First-principles data

Compound  Symmetry  Case  Method  Result  experiment
orthorhombic MgSiSbP  I2_12_12_1, #24  (1 0 2) face  r2SCAN  surface energy σ 0.64 J/m²  -
CaVSi2O6  C2/c  -  r2SCAN+U+rVV10  magnetic moment per atom 0.00 μ_B/atom  -
cubic TaMnCu6Se8  F-43m, #216  -  Boltzmann equation in r2SCAN  fractional contribution of intermode tunnelling to κph at room temperature from the phonon Boltzmann equation in r2SCAN 2.12 %; mean relative phonon linewidth at room temperature (r2SCAN) 2.9 %  -
orthorhombic Ag4Sr3Sb4  Immm, #71  -  r2SCAN  ΔHf -0.70 eV/atom  -
cubic Zn2Ge3O8  P4_332, #212  -  r2SCANh  calculated direct band gap 4.43 eV; calculated electronic band gap Eg with SOC included 4.39 eV; theoretical density 5.76 g/cm³; energy above the convex hull of competing phases 7 meV per atom  density 5.72 g/cm³ (ordered spinel, X-ray density)
triclinic V3Sr3Sb2O14  P-1, #2  -  r2SCAN  ΔHf -2.58 eV/atom  -
Pb5Sb8S17  C2/c  -  r2SCAN+rVV10  B0 28 GPa  -
Dy2CuS  Cmcm  -  r2SCAN  ΔHf -1.30 eV/atom  -
NdCoSi3  I4mm  -  r2SCAN  B0 126 GPa  -
rhombohedral BiSb3Te3  R3m, #160  -  r2SCAN+rVV10  shear modulus μ 22 GPa; Young's modulus (Y) 54 GPa  -
monoclinic Ga5P3Te3  Cm, #8  (0 1 0) face  r2SCAN  valence band maximum below the vacuum level 5.39 eV  -
tetragonal CuZrMg2  I4/mmm, #139  (1 0 0) face  r2SCAN  workfunction 3.59 eV  -
cubic CuRhV6  Pm-3, #200  (2 0 1) face  r2SCAN  workfunction 4.29 eV  -
monoclinic Cr5Se8  C2/m, #12  -  r2SCAN  largest site-resolved magnetic moment 3.01 μ_B; saturation magnetization 0.61 T; absolute value of the spin polarization at EF 87 %; energy gain of the FM state over the most stable alternative spin configuration 15 meV per magnetic atom  -
monoclinic Co4Fe5Ge  C2/m, #12  -  r2SCAN  average volume per atom 11.5 Å³ per atom  -
La2SnO5  Pnma  -  r2SCAN  ΔHf -3.04 eV/atom  -
tetragonal ZnThGe2  I4/mmm, #139  -  r2SCAN+rVV10  ΔHf -0.57 eV/atom  -
monoclinic ordered In0.75Ga0.25N  Cm, #8  -  r2SCAN  electronic part of the relative permittivity at the r²SCAN level 8.22  -
zinc blende germanium carbide  -  -  r2SCAN  aa component of the lattice thermal conductivity tensor at room temperature (BTE with r2SCAN force constants) 286.39 W m⁻¹ K⁻¹; κL along b at room temperature (r2SCAN, phonon BTE) 286.39 W m⁻¹ K⁻¹; c-axis κ_lat at room temperature from first-principles Boltzmann transport (r²SCAN) 286.39 W m⁻¹ K⁻¹; MFP below which phonons contribute 50% of κ_lat at room temperature (r²SCAN, BTE) 435.4 nm; κL (avg., isotopically pure, 300 K, r2SCAN-BTE) 1167.51 W m⁻¹ K⁻¹; fractional four-phonon contribution to the inverse lifetime of heat-carrying phonons at room temperature from Boltzmann transport theory at the r2SCAN level 2.0 %  -
tetragonal lithium nitride hydride (Li4NH)  I4_1/a, #88  wavelength: 589  HSE06 with independent particles, at 589 nm  real part of the refractive index at 589 nm from HSE06 bands (provided the direct gap exceeds the photon energy) 2.16; HSE06 birefringence at 589 nm (if below the direct band gap) 0.141  -
tetragonal Al2AuPd4Y  I4/mmm, #139  -  Meep, on r2SCAN  ER of the wire-grid polarizer (WGP) at 248 nm 22.7 dB; 248 nm transmittance as a wire-grid polarizer 44 %  -
triclinic Al4Sc4O11  P1, #1  -  HSE06  calculated direct band gap 2.75 eV  -
rhombohedral BiSb3Te6  R3m, #160  -  AMSET without the carriers' screening of phonons (r2SCAN's bands fitted to HSE06's, with spin-orbit coupling)  intrinsic hole–polar-phonon scattering rate at 600 K 53.4 per ps  -
tetragonal InCaN  P4/nmm, #129  -  r2SCAN+rVV10  calculated bandgap 0.00 eV  -